Calculated properties

Fm-3m Na2S(111) on P-3m1 CaI2(0001) / r²SCAN+rVV10 with HSE06 band edges / valence band step from CaI2 to Na2S: 2.29 eV / conduction band step from CaI2 to Na2S: 1.59 eV
hexagonal MoSe2 (0001) with a cubic Na2S (111) overlayer, lattice match 2 / r²SCAN+rVV10 / W_sep: 0.281 J/m² / shortest interatomic distance across the interface: 2.98 Å / interfacial dipole energy: -0.694 eV